Calculated properties

- WRe3O12 [Pmm2], +1.6% uniaxial strain along [100]: r2SCAN (remark: doubtful) near-Fermi-level density of states (DOS, window half-width ≈ 0.4 eV) 0.312 states/eV per atom
- CoRu3Ni2Si3 [I-4m2]: PET-OMat-S (machine-learned potential) V/N 14.0 Å3/atom